Calculated properties

[DFT-r2SCAN] Au2Cu5Pd [I4/mmm, tetragonal] (remark: metallic, and in good metals electrons carry most of the heat): bulk-to-shear modulus ratio = 2.96, longitudinal sound velocity v_L = 4.37 km s⁻¹, S-wave velocity V_S = 2.11 km s⁻¹, mean sound velocity v_m = 2.37 km s⁻¹, T_D = 297 K, minimum lattice thermal conductivity κ_min = 0.85 W/(m·K)
[DFT-r2SCAN] NaO12S3YZn [R3c, rhombohedral]: m_e* in the ab plane = 0.53 m0, electron effective mass m_e* along the c direction = 0.62 m0
[r²SCAN+rVV10] Al2GaTe3 [C2/m, monoclinic]: elastic tensor component C11 = 28.5 GPa, elastic tensor component C12 = 16.7 GPa, elastic tensor component C13 = 11.0 GPa, elastic tensor component C22 = 77.3 GPa, elastic tensor component C23 = 8.1 GPa, elastic tensor component C33 = 56.6 GPa
[DFT-r2SCAN] AgAuRhSc [Pmmm, orthorhombic]: absorption cross section per unit volume of a small sphere in water from 400 to 700 nm = 9.9 μm²/μm³, absorption cross section per unit volume of a small sphere in water from 700 to 1350 nm = 2.2 μm²/μm³
[DFT-r2SCAN] PtScZn3 [P2_1/m, monoclinic]: absorption cross section per unit volume of a small sphere in water from 400 to 700 nm = 15 μm²/μm³, absorption cross section per unit volume of a small sphere in water from 700 to 1350 nm = 3.3 μm²/μm³
[DFT-HSE06] C28H28CdCl2N8 [P-1]: calculated min. direct gap = 4.90 eV, calculated band-gap energy (incl. SOC) = 4.88 eV
[r²SCAN+rVV10] Pt2Sb3Sr3 [Cmcm, orthorhombic]: reflectivity (450 nm) = 41 %, reflectivity (550 nm) = 39 %, reflectivity (633 nm) = 43 %, reflectivity (650 nm) = 43 %
[r²SCAN+rVV10] Br6Tl2Zr [R-3, rhombohedral]: formation energy from the elements = -1.4 eV/atom
[DFT-r2SCAN] NiIrSn2 [Pnnm]: energy width ΔE of the hyperbolic window = 0.00 eV, mean ε2 over 800–2500 nm (interband only, no Drude term) = 32
[DFT-r2SCAN] Co2NiSc3 [P4/mmm, tetragonal]: real dielectric function ε_1(633 nm) = 2.6, imaginary permittivity ε″ at 633 nm = 13
[DFT-r2SCAN] Cr4MnS8Zn [F-43m, cubic]: incompressibility = 91 GPa
[DFT-r2SCAN] CaPt2Zn3 [P6/mmm, hexagonal]: main component V_zz of the EFG tensor at Ca = 6.65 ×10²¹ V/m², Ca-site field-gradient asymmetry parameter = 0.00, size of the Ca NMR quadrupolar coupling C_Q = 6.56 MHz, position of the highest-frequency peak in the calcium NQR spectrum = 1.41 MHz, main component V_zz of the EFG tensor at Zn = 9.54 ×10²¹ V/m², Zn-site field-gradient asymmetry parameter = 0.46
[DFT-r2SCAN] CuPt7 [Fm-3m, cubic]: shear modulus μ = 76.3 GPa, modulus of elasticity in tension = 209 GPa, Poisson's ratio (μ) = 0.37, ρ = 20 g/cm^3, bulk modulus (K) = 261 GPa, A_U = 0.22 [experimental value: density 19.958 g/cm³ (kitagohaite, Ca7Ge type, calculated from X-ray cell)]
[DFT-r2SCAN] RaCeO3 [Imma]: valence-band separation E_v1 − E_v2 = 0.00 eV
[r²SCAN+U+rVV10] Cl6CoRbV [C2, monoclinic]: NN V–Cl separation = 2.37 angstrom, NN Co–Cl separation = 2.43 angstrom, NN Rb–Cl separation = 3.22 angstrom
[DFT-r2SCAN] BaSc2O(BO3)2 [R32]: mean net atomic charge of Ba from Bader analysis = 1.68 e, mean net atomic charge of Sc from Bader analysis = 2.08 e, mean net atomic charge of B from Bader analysis = 2.42 e, mean net atomic charge of O from Bader analysis = -1.52 e